* CuNiCaAs₂ (I4̄m2): r²SCAN reflectance at a wavelength of 450 nm 39 %, reflectance at a wavelength of 550 nm 45 %, reflectance at a wavelength of 633 nm 50 %, reflectance at a wavelength of 650 nm 50 %
* BiY₃Tl₄Te₈ (R3̄m): r2SCAN+rVV10 average volume per atom 34 Å³ per atom
* HfDy₃Na₃S₈ (R3̄m): r²SCAN average volume per atom 24 Å³ per atom
* K2Co2PdSe4 (Fmmm): r2SCAN shifted to the HSE06 gap theoretical energy difference ΔE (absorption onset minus band gap) 0.19 eV, absorption threshold for vertical transitions at α = 10 μm⁻¹ 1.94 eV, direct contribution to the absorption coefficient at 589 nm 13 per μm, theoretical maximum power conversion efficiency of a 0.5 μm thick solar cell from direct absorption 23.5 %